{"compound": "wurtzite GaN", "space_group": "P63mc", "system": "Ca on Ga's site next to Mn on Ga's site, charge 0, spin 3/2, about Cs symmetry, nucleus: Ga with 4 N at 1.94 to 1.97 Å, 3.14 Å from the atom with the most spin, mean of 2 alike", "method": "r2SCAN on HSE06 geometries", "remark": "the isotropic part lacks core polarization; in a test radical the isotropic part was over 25% off the all-electron value", "isotropic hf interaction constant a of ⁶⁹Ga [MHz]": 14.4, "axial hyperfine coupling constant b of ⁶⁹Ga (with A∥ = a + 2b) [MHz]": 0.83}